Simulation summary

We ran DFT-r2SCAN on 2H-ScCuO2 in No. 194 (absolute temperature 300 K) and found that its phonon thermal conductivity is 25 W/m-K, its lattice contribution to thermal conductivity in the isotopically pure limit is 25 W/m-K, its lattice thermal conductivity κL for 100 nm grains is 13 W/m-K, its lattice thermal diffusivity (D_lat) is 9.7 mm²/s, its volumetric heat capacity at constant volume is 2.56 MJ/(m³ K) and its heat-capacity-weighted anharmonic linewidth (% of frequency) is 1.4.
When PdCsF3 in No. 221 (absolute temperature 300 K) is calculated with DFT-r2SCAN, the cutoff frequency for 50% of the phonon heat transport in 100 nm grains is 98 cm^-1 and the cutoff frequency for 90% of the phonon heat transport in 100 nm grains is 184 cm^-1.
When BaSeO4 in Pnma is calculated with DFT-r2SCAN, the optical dielectric constant is 2.93, the refractive index is 1.71, the birefringence Δn is 0.022, the sub-gap reflectivity R is 0.069, the electronic polarizability volume is 8.89 Å³ per formula unit and the highest LO frequency of the IR-active modes is 948 cm^-1.
When PaO2 in Fm-3m is calculated with DFT-r2SCAN, the Tc with μ* = 0.10 is 0.90 K and the Tc with μ* = 0.16 is 0.00 K.
When γ′-AlNi3 in No. 221 (absolute temperature 300 K) is calculated with DFT-r2SCAN, the cubic anharmonicity of the forces at classical thermal amplitudes as a percentage of the harmonic term is 15, the 100 × τ_4ph⁻¹/τ_total⁻¹ for heat-carrying modes is 7 and the tunnelling contribution as a percentage of thermal conductivity is 1.
When Nb3Sc11O24 in No. 1 is calculated with DFT-r2SCAN, the powder d_eff is 0.68 pm/V, the maximum SHG coefficient d for parallel pump and harmonic polarizations is 1.37 pm/V and the Miller δ is 0.012 pm/V.
When ZnSb2 in No. 14 is calculated with r²SCAN and r²SCAN+rVV10, the optical dielectric constant is 13.9, the ε_ionic is 0.98, the refractive index is 3.73, the birefringence Δn is 0.358, the sub-gap reflectivity R is 0.333 and the electronic polarizability volume is 17.7 Å³ per formula unit.
We ran HSE06+SOC on hole carriers in RhSbS in No. 198 and found that its Seebeck coefficient S at room temperature and doping concentration 1e+18 cm⁻³ is 530 μV K⁻¹, its Seebeck coefficient S at room temperature and doping concentration 1e+19 cm⁻³ is 334 μV K⁻¹, its Seebeck coefficient S at room temperature and doping concentration 1e+20 cm⁻³ is 157 μV K⁻¹ and its Seebeck coefficient S at room temperature and doping concentration 1e+21 cm⁻³ is 55 μV K⁻¹.
When Rh9Y4Ge5 in No. 166 is calculated with DFT-r2SCAN, the electron–phonon mass-enhancement parameter λ is 0.50, the relative contribution of the three lowest phonon branches to λ is 19 %, the superconducting critical temperature Tc is 0.87 K, the superconducting Tc from anisotropic theory is 1.1 K, the McMillan Tc is 1.0 K and the Allen–Dynes Tc is 1.0 K.
When MgSrH4 in No. 36 is calculated with DFT-r2SCAN, the one-dimensional r.m.s. amplitude of vibration of strontium atoms at 298 K is 0.115 Å, the one-dimensional r.m.s. amplitude of vibration of magnesium atoms at 298 K is 0.098 Å and the one-dimensional r.m.s. amplitude of vibration of hydrogen atoms at 298 K is 0.173 Å.
When Bi4Ba8H2O in No. 139 is calculated with r²SCAN+SOC (remark: The undoped crystal's own electrons and holes change the coefficient by 10 μV/K or more up to 10¹⁸ per cm³ at 600 K and up to 10¹⁹ at 900 K, and the second set's often at heavier doping and lower temperature too. Those values hang on the gap, and on giving electrons and holes the same relaxation time. r2SCAN usually makes a gap too narrow. HSE06 gives these bands a gap of 0.47 eV), the relaxation-time-normalized electrical conductivity of the undoped crystal at room temperature is 0.0011 ×10¹⁸ per Ω m s, the relaxation-time-normalized electrical conductivity of the undoped crystal at 600 K is 0.091 ×10¹⁸ per Ω m s and the relaxation-time-normalized electrical conductivity of the undoped crystal at 900 K is 0.52 ×10¹⁸ per Ω m s.
We ran DFT-r2SCAN on Na3Ca3InP4 in P63mc (at 300 K) and found that its median mean free path of heat-carrying phonons is 20 nm, its median group velocity vg of the heat carriers is 2.5 km s⁻¹ and its κ-weighted median phonon relaxation time is 7.4 ps.